{"formula": "monoclinic PuTlRbSe₃", "sg": "P2₁/m", "xc": "r2SCAN+rVV10", "intralayer electron effective mass [m₀]": 11, "n-type DOS effective mass [m₀]": 8.8, "300 K effective density of conduction-band states NC [cm^-3]": 6.5e+20, "energy separation to the next conduction band of the same spin [eV]": 0.00, "mh [m₀]": 4.3, "hole effective mass parallel to the layers [m₀]": 4.9}
{"formula": "Y2IrSn", "sg": "P21/m", "xc": "r²SCAN", "product of resistivity and electron mean free path along the least favourable axis [×10⁻¹⁶ Ω m²]": 59.0}